Ti4Ru3Al (Pmmm) by MACE-MPA-0 (machine-learned potential) → cell volume per atom 14.8 Å³ per atom